First-principles data

With DFT-r2SCAN, we obtain for NaBiO3 [R-3c] a formation energy of -1.3 eV per atom.
Calculations on CaZr3C2N2 [R-3m] with DFT-r2SCAN yield a formation energy of -1.4 eV per atom.
With r2SCAN+D4, we obtain for SbSI [P-3m1] a formation energy of -0.3 eV per atom. Measurements on SbSI (phase not stated) find a formation enthalpy of -0.367 eV/atom (vapour pressure measurement).
With DFT-r2SCAN, we obtain for La5Ir2O12 [C2/m] a formation energy of -2.8 eV per atom.
With r2SCAN+rVV10, we obtain for KRh2Sb2 [I4/mmm] a formation energy of -0.5 eV per atom.
Calculations on Li3InGeSe5 [Pna21] with DFT-r2SCAN yield a formation energy of -1.0 eV per atom.
Calculations on LiTi16Ta5C14O9 [P1] with DFT-r2SCAN yield a formation energy of -1.7 eV per atom.
With DFT-r2SCAN, we obtain for Rb3TaO4 [P213] a formation energy of -2.4 eV per atom.
With r2SCAN+rVV10, we obtain for Ruddlesden–Popper SrPr2Al2O7 a formation energy of -3.6 eV per atom.
Calculations on WNi5Cu3 [Pmm2] with DFT-r2SCAN yield a formation energy of 0.0 eV per atom.
Calculations on SrSn2Bi [R-3m] with r2SCAN+rVV10 yield a formation energy of -0.5 eV per atom.
Calculations on Sc3As2Se [Immm] with DFT-r2SCAN yield a formation energy of -1.7 eV per atom.